Within r2SCAN ΔSCF, an In atom (neighbours O at 2.05, 2.15, 2.16, 2.21, 2.22 and 2.25 Å; nearest metal Ga at 3.01 Å) in melt-quenched amorphous InGaZnO₄ (quench rate 3 K/ps) (defect-free, quenched sample 4) (remark: not checked against measurements; a learned potential made the glass) is found to have an In 3d core-level shift (CLS) from the mean In binding energy in the pristine film of -0.07 eV. An O atom (of a hydroxyl; neighbours Zn at 2.05 Å (which has 4 O), Zn at 2.05 Å (4 O), Zn at 2.15 Å (4 O); H at 0.987 Å; 0.99 Å from the defect) at interstitial H (charge +1; as a hydroxyl; nearest metals Zn at 2.5 Å, Zn at 2.5 Å, Zn at 2.6 Å, Zn at 2.7 Å and Ga at 3.2 Å) in amorphous In-Ga-Zn-O (In:Ga:Zn = 1:1:4) was studied in r2SCAN with half a core hole (remark: such values missed their lab check; a learned potential made the glass), where its O K-edge XANES onset shift (same atom, with defect minus without) equals 2.14 eV and its centre-of-gravity shift of the O K-edge absorption spectrum with respect to the same atom in the defect-free cell equals 1.17 eV. Within PW6B95-D3(BJ)//ωB97X-D3(BJ), the reactant complex of the gas-phase reaction HfCl4 + Si(OCH3)(OSiH3)3 → Hf(OSi(OSiH3)3)Cl3 + CH3Cl (singlet; second reactant: a molecular model of a methoxy group; surface modeled: silica) (remark: not checked against measurements) is found to have a relative enthalpy at 298 K (vs. separated reactants) of -104.7 kJ mol⁻¹. Al on Ge's site next to As on Ge's site in diamond-cubic Ge [Fd-3m] (at the measured lattice, charge 0, atom: As with 1 Al at 2.48 Å and 3 Ge at 2.48 Å, part of the defect) was studied in HSE06 ΔSCF on r2SCAN geometries (remark: such values missed their lab check; one k-point can split like atoms by about 0.3 eV), where its As 3d BE shift referenced to the arsenic-on-germanium defect with charge +1 equals -0.49 eV.